First-principles data

| compound | symmetry | case | method | remark | result |
|---|---|---|---|---|---|
| BePtS2 | P42/mmc | temperature: 300 | HSE06 hybrid DFT | - | lattice thermal conductivity along the most conductive direction at 300 K from the Boltzmann transport equation with HSE06 88.71 W/m·K; average lattice thermal conductivity without isotope scattering at 300 K from the Boltzmann transport equation using HSE06 73.20 W/m·K; τ$_{4ph}$⁻¹/τ$_{tot}$⁻¹ for heat-carrying phonons at T = 300 K (HSE06, Boltzmann equation) 5.0 %; thermal-conductivity-weighted median phonon mean free path at 300 K from HSE06 BTE calculations 223.8 nm; κ$_L$ along a at 300 K (HSE06, BTE) 88.71 W/m·K; κ$_L$ along b at 300 K (BTE, HSE06) 88.71 W/m·K |
| Cu$_2$CaO$_4$ | I4$_1$/a | - | HSE06 hybrid DFT | - | lattice thermal conductivity along the most conductive direction at 300 K from the Boltzmann transport equation with HSE06 18.72 W/m·K |
| Zr$_{15}$Mg$_4$O$_{34}$ | P$\bar{1}$ | temperature: 300 | HSE06 hybrid DFT | - | lattice thermal conductivity along the most conductive direction at 300 K from the Boltzmann transport equation with HSE06 2.07 W/m·K; average lattice thermal conductivity without isotope scattering at 300 K from the Boltzmann transport equation using HSE06 1.93 W/m·K; τ$_{4ph}$⁻¹/τ$_{tot}$⁻¹ for heat-carrying phonons at T = 300 K (HSE06, Boltzmann equation) 13.1 %; thermal-conductivity-weighted median phonon mean free path at 300 K from HSE06 BTE calculations 13.7 nm; κ$_L$ along a at 300 K (HSE06, BTE) 1.76 W/m·K; κ$_L$ along b at 300 K (BTE, HSE06) 2.02 W/m·K |
| MnZnS$_2$ | P$\bar{4}$m2 | temperature: 300 | HSE06 hybrid DFT | without scattering by spins | lattice thermal conductivity along the most conductive direction at 300 K from the Boltzmann transport equation with HSE06 24.59 W/m·K; average lattice thermal conductivity without isotope scattering at 300 K from the Boltzmann transport equation using HSE06 25.42 W/m·K; κ$_L$ along a at 300 K (HSE06, BTE) 24.59 W/m·K; κ$_L$ along b at 300 K (BTE, HSE06) 24.59 W/m·K; lattice part of the thermal conductivity parallel to c at 300 K (Boltzmann transport theory, HSE06 hybrid DFT) 24.02 W/m·K |
| NiZn$_2$O$_4$ | P4$_1$22 | temperature: 300 | HSE06 hybrid DFT | - | lattice thermal conductivity along the most conductive direction at 300 K from the Boltzmann transport equation with HSE06 15.99 W/m·K; average lattice thermal conductivity without isotope scattering at 300 K from the Boltzmann transport equation using HSE06 14.99 W/m·K; τ$_{4ph}$⁻¹/τ$_{tot}$⁻¹ for heat-carrying phonons at T = 300 K (HSE06, Boltzmann equation) 4.4 %; thermal-conductivity-weighted median phonon mean free path at 300 K from HSE06 BTE calculations 199.8 nm; κ$_L$ along a at 300 K (HSE06, BTE) 14.06 W/m·K; κ$_L$ along b at 300 K (BTE, HSE06) 14.06 W/m·K |
| BeMgSe$_2$ | I$\bar{4}$2d | - | HSE06 hybrid DFT | - | lattice thermal conductivity along the most conductive direction at 300 K from the Boltzmann transport equation with HSE06 20.08 W/m·K |
| MgTeO4 | Cmmm | temperature: 300 | HSE06 hybrid DFT | - | lattice thermal conductivity along the most conductive direction at 300 K from the Boltzmann transport equation with HSE06 45.24 W/m·K; average lattice thermal conductivity without isotope scattering at 300 K from the Boltzmann transport equation using HSE06 28.98 W/m·K; τ$_{4ph}$⁻¹/τ$_{tot}$⁻¹ for heat-carrying phonons at T = 300 K (HSE06, Boltzmann equation) 7.6 %; thermal-conductivity-weighted median phonon mean free path at 300 K from HSE06 BTE calculations 67.1 nm; κ$_L$ along a at 300 K (HSE06, BTE) 28.85 W/m·K; κ$_L$ along b at 300 K (BTE, HSE06) 10.35 W/m·K |
| VO$_5$As | P4/n | temperature: 300 | HSE06+D3 | - | lattice thermal conductivity along the most conductive direction at 300 K from the Boltzmann transport equation with HSE06 11.63 W/m·K; average lattice thermal conductivity without isotope scattering at 300 K from the Boltzmann transport equation using HSE06 8.91 W/m·K; τ$_{4ph}$⁻¹/τ$_{tot}$⁻¹ for heat-carrying phonons at T = 300 K (HSE06, Boltzmann equation) 8.2 %; thermal-conductivity-weighted median phonon mean free path at 300 K from HSE06 BTE calculations 35.7 nm; κ$_L$ along a at 300 K (HSE06, BTE) 11.63 W/m·K; κ$_L$ along b at 300 K (BTE, HSE06) 11.63 W/m·K |